Computed values

| compound | space group | functional | bulk modulus K [GPa] |
|---|---|---|---|
| Mo2 O11 Sb2 | P-1, #2 | r2SCAN meta-GGA | 82 |
| Pt8Ge | I4/mmm | r2SCAN meta-GGA | 255 |